First-principles data

Formula  Symmetry  Functional  Remark  Result  observed
Y4GeSiS2  I-4m2  DFT (r2SCAN)  metallic, and in good metals electrons carry most of the heat  electronic contribution to the thermal conductivity (WF law, PBEsol, 300 K) 22 W/m-K; Pugh's ratio B/G 1.43; longitudinal speed of sound 5.73 km/s; shear sound velocity 3.45 km/s; mean acoustic wave velocity 3.81 km/s; Debye temperature T_D 397 K; glass limit of κ_lat 0.86 W/m-K  -
BaMgZn2Al2  P-3m1  DFT (r2SCAN)  metallic, and in good metals electrons carry most of the heat  electronic thermal conductivity from the Wiedemann–Franz law at 300 K 24 W/m-K; Pugh's ratio B/G 1.79; longitudinal speed of sound 4.58 km/s; shear sound velocity 2.59 km/s; mean acoustic wave velocity 2.88 km/s; Debye temperature T_D 302 K; glass limit of κ_lat 0.67 W/m-K  -
Nb7Ru  I4/mmm  DFT (r2SCAN)  metallic, and in good metals electrons carry most of the heat  electronic thermal conductivity from the Wiedemann–Franz law at 300 K 59 W/m-K; Pugh's ratio B/G 3.13; longitudinal speed of sound 5.54 km/s; shear sound velocity 2.62 km/s; mean acoustic wave velocity 2.95 km/s; Debye temperature T_D 339 K; glass limit of κ_lat 0.90 W/m-K  -
HfIrCu  Cmcm  DFT (r2SCAN)  metallic, and in good metals electrons carry most of the heat  electronic thermal conductivity from the Wiedemann–Franz law at 300 K 31 W/m-K; Pugh's ratio B/G 2.88; longitudinal speed of sound 4.38 km/s; shear sound velocity 2.13 km/s; mean acoustic wave velocity 2.40 km/s; Debye temperature T_D 283 K; glass limit of κ_lat 0.76 W/m-K  -
TaNb3Mo4  Pmmm  DFT (r2SCAN)  metallic, and in good metals electrons carry most of the heat  electronic thermal conductivity from the Wiedemann–Franz law at 300 K 150 W/m-K; Pugh's ratio B/G 2.93; longitudinal speed of sound 5.65 km/s; shear sound velocity 2.74 km/s; mean acoustic wave velocity 3.07 km/s; Debye temperature T_D 358 K; glass limit of κ_lat 0.95 W/m-K  -
SrHfIr2Al  I-4m2  DFT (r2SCAN)  metallic, and in good metals electrons carry most of the heat  electronic thermal conductivity from the Wiedemann–Franz law at 300 K 30 W/m-K; Pugh's ratio B/G 3.03; longitudinal speed of sound 4.05 km/s; shear sound velocity 1.94 km/s; mean acoustic wave velocity 2.18 km/s; Debye temperature T_D 236 K; glass limit of κ_lat 0.58 W/m-K  -
CaYPtGa  Amm2  DFT (r2SCAN)  metallic, and in good metals electrons carry most of the heat  electronic thermal conductivity from the Wiedemann–Franz law at 300 K 12 W/m-K; Pugh's ratio B/G 2.89; longitudinal speed of sound 3.75 km/s; shear sound velocity 1.83 km/s; mean acoustic wave velocity 2.05 km/s; Debye temperature T_D 213 K; glass limit of κ_lat 0.50 W/m-K  -
Sc3TiN4  Cmmm  DFT (r2SCAN)  metallic, and in good metals electrons carry most of the heat  electronic thermal conductivity from the Wiedemann–Franz law at 300 K 49 W/m-K; Pugh's ratio B/G 1.27; longitudinal speed of sound 10.2 km/s; shear sound velocity 6.32 km/s; mean acoustic wave velocity 6.97 km/s; Debye temperature T_D 939 K; glass limit of κ_lat 2.6 W/m-K  -
Zr4C2SbSe  P-6m2  DFT (r2SCAN)  metallic, and in good metals electrons carry most of the heat  electronic thermal conductivity from the Wiedemann–Franz law at 300 K 20 W/m-K; Pugh's ratio B/G 1.96; longitudinal speed of sound 5.99 km/s; shear sound velocity 3.30 km/s; mean acoustic wave velocity 3.68 km/s; Debye temperature T_D 424 K; glass limit of κ_lat 1.0 W/m-K  -
TaCuGaAl  Pmmm  DFT (r2SCAN)  metallic, and in good metals electrons carry most of the heat  electronic thermal conductivity from the Wiedemann–Franz law at 300 K 95 W/m-K; Pugh's ratio B/G 1.71; longitudinal speed of sound 5.40 km/s; shear sound velocity 3.10 km/s; mean acoustic wave velocity 3.44 km/s; Debye temperature T_D 419 K; glass limit of κ_lat 1.1 W/m-K  -
CaCu5-type SrCu5  P6/mmm  DFT (r2SCAN)  metallic, and in good metals electrons carry most of the heat  electronic thermal conductivity from the Wiedemann–Franz law at 300 K 71 W/m-K; Pugh's ratio B/G 2.72; longitudinal speed of sound 4.38 km/s; shear sound velocity 2.17 km/s; mean acoustic wave velocity 2.44 km/s; Debye temperature T_D 290 K; glass limit of κ_lat 0.77 W/m-K  -
Sc2MgIr4In  P4/mmm  DFT (r2SCAN)  metallic, and in good metals electrons carry most of the heat  electronic thermal conductivity from the Wiedemann–Franz law at 300 K 130 W/m-K; Pugh's ratio B/G 2.08; longitudinal speed of sound 4.81 km/s; shear sound velocity 2.60 km/s; mean acoustic wave velocity 2.90 km/s; Debye temperature T_D 342 K; glass limit of κ_lat 0.87 W/m-K  -
DyPd2Ge2  I4/mmm  DFT (r2SCAN)  metallic, and in good metals electrons carry most of the heat  electronic thermal conductivity from the Wiedemann–Franz law at 300 K 35 W/m-K; Pugh's ratio B/G 3.20; longitudinal speed of sound 4.31 km/s; shear sound velocity 2.03 km/s; mean acoustic wave velocity 2.28 km/s; Debye temperature T_D 259 K; glass limit of κ_lat 0.68 W/m-K  -
NdSb2  Cmce  r²SCAN+rVV10  metallic, and in good metals electrons carry most of the heat  electronic part of the thermal conductivity (WF law, r2SCAN, 300 K) 19 W/m-K; Pugh's ratio B/G 1.89; longitudinal speed of sound 3.83 km/s; shear sound velocity 2.13 km/s; mean acoustic wave velocity 2.37 km/s; Debye temperature T_D 229 K; glass limit of κ_lat 0.47 W/m-K  -
UBi  R-3m  r²SCAN+rVV10  metallic, and in good metals electrons carry most of the heat  electronic contribution to the thermal conductivity (WF law, PBEsol, 300 K) 22 W/m-K; Pugh's ratio B/G 1.92; longitudinal speed of sound 2.95 km/s; shear sound velocity 1.63 km/s; mean acoustic wave velocity 1.82 km/s; Debye temperature T_D 169 K; glass limit of κ_lat 0.34 W/m-K  -
Zr4GaSi  I422  DFT (r2SCAN)  metallic, and in good metals electrons carry most of the heat  electronic thermal conductivity from the Wiedemann–Franz law at 300 K 25 W/m-K; Pugh's ratio B/G 1.55; longitudinal speed of sound 5.91 km/s; shear sound velocity 3.48 km/s; mean acoustic wave velocity 3.86 km/s; Debye temperature T_D 424 K; glass limit of κ_lat 0.98 W/m-K  -
TbCo2Si2  I4/mmm  DFT (r2SCAN)  metallic, and in good metals electrons carry most of the heat  electronic thermal conductivity from the Wiedemann–Franz law at 300 K 56 W/m-K; Pugh's ratio B/G 1.46; longitudinal speed of sound 6.30 km/s; shear sound velocity 3.77 km/s; mean acoustic wave velocity 4.17 km/s; Debye temperature T_D 510 K; glass limit of κ_lat 1.3 W/m-K  -
Nb  Cccm  DFT (r2SCAN)  metallic, and in good metals electrons carry most of the heat  electronic thermal conductivity from the Wiedemann–Franz law at 300 K 20 W/m-K; Pugh's ratio B/G 6.70; longitudinal speed of sound 4.95 km/s; shear sound velocity 1.75 km/s; mean acoustic wave velocity 1.98 km/s; Debye temperature T_D 223 K; glass limit of κ_lat 0.67 W/m-K  Nb (Im-3m): longitudinal speed of sound 5068 m/s (293 K), Debye temperature 265 K (calorimetric, Debye fit near T = 0.3 theta); Nb (bcc, Im-3m): transverse speed of sound 2100 m/s
YZn3  Pnma  DFT (r2SCAN)  metallic, and in good metals electrons carry most of the heat  electronic thermal conductivity from the Wiedemann–Franz law at 300 K 20 W/m-K; Pugh's ratio B/G 1.82; longitudinal speed of sound 4.61 km/s; shear sound velocity 2.60 km/s; mean acoustic wave velocity 2.89 km/s; Debye temperature T_D 328 K; glass limit of κ_lat 0.79 W/m-K  -
IrPdB  Fdd2  DFT (r2SCAN)  metallic, and in good metals electrons carry most of the heat  electronic thermal conductivity from the Wiedemann–Franz law at 300 K 20 W/m-K; Pugh's ratio B/G 3.26; longitudinal speed of sound 5.03 km/s; shear sound velocity 2.35 km/s; mean acoustic wave velocity 2.65 km/s; Debye temperature T_D 340 K; glass limit of κ_lat 1.0 W/m-K  -
LaScPd2Ga2  P-3m1  DFT (r2SCAN)  metallic, and in good metals electrons carry most of the heat  electronic thermal conductivity from the Wiedemann–Franz law at 300 K 14 W/m-K; Pugh's ratio B/G 5.24; longitudinal speed of sound 3.98 km/s; shear sound velocity 1.55 km/s; mean acoustic wave velocity 1.76 km/s; Debye temperature T_D 193 K; glass limit of κ_lat 0.53 W/m-K  -
ZrIn2Al  I4/mmm  DFT (r2SCAN)  metallic, and in good metals electrons carry most of the heat  electronic thermal conductivity from the Wiedemann–Franz law at 300 K 63 W/m-K; Pugh's ratio B/G 1.43; longitudinal speed of sound 5.07 km/s; shear sound velocity 3.05 km/s; mean acoustic wave velocity 3.37 km/s; Debye temperature T_D 366 K; glass limit of κ_lat 0.83 W/m-K  -
PdCuAgAu  P4mm  DFT (r2SCAN)  metallic, and in good metals electrons carry most of the heat  electronic thermal conductivity from the Wiedemann–Franz law at 300 K 310 W/m-K; Pugh's ratio B/G 3.93; longitudinal speed of sound 3.90 km/s; shear sound velocity 1.70 km/s; mean acoustic wave velocity 1.92 km/s; Debye temperature T_D 230 K; glass limit of κ_lat 0.66 W/m-K  -
MoRu3  P63/mmc  DFT (r2SCAN)  metallic, and in good metals electrons carry most of the heat  electronic thermal conductivity from the Wiedemann–Franz law at 300 K 32 W/m-K; Pugh's ratio B/G 1.86; longitudinal speed of sound 6.81 km/s; shear sound velocity 3.81 km/s; mean acoustic wave velocity 4.24 km/s; Debye temperature T_D 525 K; glass limit of κ_lat 1.4 W/m-K  -
Hf2Co  I4/mcm  DFT (r2SCAN)  metallic, and in good metals electrons carry most of the heat  electronic thermal conductivity from the Wiedemann–Franz law at 300 K 8.8 W/m-K; Pugh's ratio B/G 3.19; longitudinal speed of sound 3.80 km/s; shear sound velocity 1.79 km/s; mean acoustic wave velocity 2.01 km/s; Debye temperature T_D 229 K; glass limit of κ_lat 0.60 W/m-K  -
LiN  Immm  DFT (r2SCAN)  metallic, and in good metals electrons carry most of the heat  electronic thermal conductivity from the Wiedemann–Franz law at 300 K 33 W/m-K; Pugh's ratio B/G 1.40; longitudinal speed of sound 8.35 km/s; shear sound velocity 5.05 km/s; mean acoustic wave velocity 5.59 km/s; Debye temperature T_D 801 K; glass limit of κ_lat 2.4 W/m-K  -
Sr4PdCu3  Pmm2  DFT (r2SCAN)  metallic, and in good metals electrons carry most of the heat  electronic thermal conductivity from the Wiedemann–Franz law at 300 K 43 W/m-K; Pugh's ratio B/G 1.79; longitudinal speed of sound 3.38 km/s; shear sound velocity 1.91 km/s; mean acoustic wave velocity 2.13 km/s; Debye temperature T_D 208 K; glass limit of κ_lat 0.43 W/m-K  -
Y2S  P4/nmm  r²SCAN+rVV10  metallic, and in good metals electrons carry most of the heat  electronic part of the thermal conductivity (WF law, r2SCAN, 300 K) 13 W/m-K; Pugh's ratio B/G 1.55; longitudinal speed of sound 5.37 km/s; shear sound velocity 3.17 km/s; mean acoustic wave velocity 3.51 km/s; Debye temperature T_D 354 K; glass limit of κ_lat 0.75 W/m-K  -
RhBi3  Pnma  r²SCAN+rVV10  metallic, and in good metals electrons carry most of the heat  electronic part of the thermal conductivity (WF law, r2SCAN, 300 K) 8.5 W/m-K; Pugh's ratio B/G 2.77; longitudinal speed of sound 2.55 km/s; shear sound velocity 1.26 km/s; mean acoustic wave velocity 1.41 km/s; Debye temperature T_D 140 K; glass limit of κ_lat 0.31 W/m-K  -
AlHf4N3  P63/mmc  DFT (r2SCAN)  metallic, and in good metals electrons carry most of the heat  electronic thermal conductivity from the Wiedemann–Franz law at 300 K 15 W/m-K; Pugh's ratio B/G 1.52; longitudinal speed of sound 5.68 km/s; shear sound velocity 3.37 km/s; mean acoustic wave velocity 3.73 km/s; Debye temperature T_D 465 K; glass limit of κ_lat 1.2 W/m-K  -
Ti3Mo2  R-3m  DFT (r2SCAN)  metallic, and in good metals electrons carry most of the heat  electronic thermal conductivity from the Wiedemann–Franz law at 300 K 13 W/m-K; Pugh's ratio B/G 2.69; longitudinal speed of sound 5.87 km/s; shear sound velocity 2.93 km/s; mean acoustic wave velocity 3.29 km/s; Debye temperature T_D 387 K; glass limit of κ_lat 1.0 W/m-K  Ti0.6Mo0.4 (alloy, bcc (β), Im-3m): Debye temperature 365 K (calorimetric, low-temperature specific heat)
Mg3RhCu2  P-3m1  DFT (r2SCAN)  metallic, and in good metals electrons carry most of the heat  electronic thermal conductivity from the Wiedemann–Franz law at 300 K 100 W/m-K; Pugh's ratio B/G 2.57; longitudinal speed of sound 4.99 km/s; shear sound velocity 2.53 km/s; mean acoustic wave velocity 2.83 km/s; Debye temperature T_D 342 K; glass limit of κ_lat 0.92 W/m-K  -